Computed values

Crystal	Space group	System	Functional	VBM depth below vacuum [eV]
CdZnS2	Cm	(010) surface, 3.9 Å film	GGA-PBEsol	5.99
Sc2InN3	No. 129	(100) surface, 6.4 Å film	r²SCAN	3.62